DFT-r2SCAN run on GaP (space group F-43m, No. 216), P PKA, single 14.3 eV recoil event, 4 Ga nearest neighbours, 144-atom supercell at 0 K, initial velocity ~3° from [-1-1-1] and 3° from the vector to one of those neighbours, aimed to miss the Ga atom 2.4 Å ahead by 0.1 Å (remark: not checked against measurements; the pseudopotentials are a few % off in the closest collision) finished: potential energy over the perfect crystal's (at the trajectory's highest frame) = 11.87 eV
DFT-r2SCAN run on GaInAs2, In PKA, single 18.8 eV PKA trajectory in CuAu-ordered zinc blende, 144-atom cell, T = 0 K, struck atom bonded to 4 As, kicked about 3° off [001] and 50° from the nearest bond, line passing 2.0 Å from the As atom 1.7 Å ahead (remark: not checked against measurements) finished: potential energy over the perfect crystal's (at the trajectory's highest frame) = 14.08 eV